DFT results

Task: estimate the r2SCAN+U+rVV10 result for FeTeBr7 in P1, #1.
Answer: ΔEf -0.49 eV per atom

Task: estimate the DFT (r2SCAN) result for Mg2RhAu3 in Pm, #6.
Answer: ΔEf -0.37 eV per atom

Task: estimate the r2SCAN+rVV10 result for C9H3BCl4F2N2 in P-1.
Answer: ΔEf -0.46 eV per atom

Q: What does DFT (r2SCAN) give for Mg6AgAu3 in P21/m, #11?
A: The ΔEf is -0.44 eV per atom.

Q: What does DFT (r2SCAN) give for TiV2B in Cmcm, #63?
A: The ΔEf is -0.40 eV per atom.

Q: What does DFT (r2SCAN) give for RbSi2O4(OH) in Pna21?
A: The ΔEf is -2.58 eV per atom.

Q: What does DFT (r2SCAN) give for LaFeCo3B in P6/mmm?
A: The ΔEf is -0.13 eV per atom.

Task: estimate the DFT (r2SCAN) result for Y3Ni2Ga9 in Immm.
Answer: ΔEf -0.62 eV per atom

Task: estimate the DFT (r2SCAN) result for SrSnO3 in C2221.
Answer: ΔEf -2.37 eV per atom

Task: estimate the DFT (r2SCAN) result for LaNi6As4 in P-6m2, #187.
Answer: ΔEf -0.46 eV per atom

Task: estimate the r2SCAN+rVV10 result for RbAg2As3Se6 in P21/c, #14.
Answer: ΔEf -0.34 eV per atom

Q: What does r2SCAN+rVV10 give for Cs4UNp3Se8 in R-3m, #166?
A: The ΔEf is -1.76 eV per atom.